At the a mean-field microkinetic model on optB88-vdW//rev-vdW-DF2 (worse than guessing on published processes) level, thermal ALD of Al3Sc on Al/Sc-terminated Al3Sc(111) from Sc(MeCp)3, then AlCl3, then H2 (doses: 10 Pa for 2 s then 100 Pa for 10 s then 100 Pa for 10 s, with 5 s purges) (remark: this model missed its lab check; growth from the precursor alone may be false; the precursor already loosens a ligand as it lands; the model has no sink for the precursor's carbon, so any that stays limits growth; saturation is unsure, as dense layers rebuild the surface; no growth of Al3Sc, with solid Sc4C3 favoured; that may be false, as this functional puts deposition too far uphill; not yet steady) shows a net Al growth per cycle (300 °C) of -0.16 atoms/nm² and a net Sc growth per cycle (300 °C) of -0.052 atoms/nm².

At the a mean-field microkinetic model on rev-vdW-DF2 (worse than guessing on published processes) level, thermal ALD of NiAl on Al/Ni-terminated NiAl(110) using Ni(acac)2 followed by AlH(CH3)2 (doses: 10 Pa for 2 s then 100 Pa for 10 s, with 5 s purges, acac: acetylacetonate) (remark: this model missed its lab check; the model has no sink for the precursor's carbon, so any that stays limits growth; saturation is unsure, as dense layers rebuild the surface; no growth of NiAl, with solid C favoured; that may be false, as this functional puts deposition too far uphill) shows a net Al growth per cycle (100 °C) of 0.00 atoms/nm² and a net Ni growth per cycle (100 °C) of 0.00 atoms/nm².